When Mg incorporated on the Sc sublattice (13-fold site) in Au2 Co1 Sc3 (P4/mmm, no. 123) (1 of 12 replaced) is calculated with r2SCAN, the lattice parameter a is 3.273 Å, the cell parameter along the c axis is 10.08 Å, the average distance from the impurity site to the 13 nearest atoms is 2.986 Å and the volume change per atom is -0.739 %.